Simulation summary

Ba3GeO (Pm-3m) by PBEsol → highest Γ-point phonon frequency of the simulation cell 314.6 cm^-1
ZnHg2PbS4 (Pmm2) by r2SCAN → highest Γ-point phonon frequency of the simulation cell 310.2 cm^-1
CaAsS3 (R-3) by HSE06+D3 → highest Γ-point phonon frequency of the simulation cell 439.4 cm^-1
TlRb3Si2Se6 (P1) by r2SCAN → highest Γ-point phonon frequency of the simulation cell 467.6 cm^-1, mixing energy relative to Tl2SiSe3 and Rb2SiSe3 in the P-1 structure -5.173 meV per atom